Computed values

| compound | symmetry | method | result |
|---|---|---|---|
| PbGe2S3 | Ama2 | HSE06 | computed VBM–CBM gap 1.2 eV |
| α-tantalum hemicarbide | P-3m1 | r2SCAN+rVV10, from the optical spectrum | Drude plasma frequency 3.87 eV |
| KHg3 | Pm-3m | r2SCAN | atomic volume 30 Å³/atom |
| Ag2AlBS4 | I-4 | HSE06 | computed minimum direct energy gap 3.41 eV |
| ScPd2Be3 | P6/mmm | PBEsol with the coupling to phonons | linear specific heat coefficient 16.06 mJ/(mol K²) |
| LiPF6 | R-3 | r2SCAN+rVV10 | lowest optical phonon frequency at Γ 124 cm⁻¹; highest zone-centre vibrational frequency including the LO shift 941 cm⁻¹ |
| CsScCdPo3 | Cmcm | r2SCAN+rVV10 | mass per unit volume 6.84 g/cm³; E_hull (compound itself excluded from the hull) 1 meV/atom; cohesion energy 3.22 eV/atom |
| Ca4Rh3H12 | Im-3m | r2SCAN | electrical resistivity of a square nanowire 8 nm wide at 300 K (r2SCAN) 9.4 μΩ·cm |